Simulation summary

Within r2SCAN+D3(BJ), Au<sub>2</sub>N<sub>4</sub>SeTe [No. 2] (P-1 site ordering, fraction of unlike pairs = 67%) is found to have a relative energy E<sub>rel</sub> (reference: P1 ordering) of -2.965 meV/atom. Within M06-SX, Ag<sub>2</sub>GeS<sub>3</sub>SeSr [No. 4] (remark: doubtful: it includes the strain energy of another functional's geometry) is found to have a relative energy E<sub>rel</sub> (reference: P1 ordering) of -0.535 meV/atom. Within DFT-LDA, Zn2In2GaGe [P-1] (P-1 order with 67% unlike pairs) (remark: doubtful: it includes the strain energy of another functional's geometry) is found to have a relative energy E<sub>rel</sub> (reference: P1 ordering) of 4.057 meV/atom. AsCd<sub>2</sub>GeP<sub>3</sub>Sn [No. 8] was studied in GGA-PBEsol, where its relative energy E<sub>rel</sub> (reference: P1 ordering) equals 37.66 meV/atom.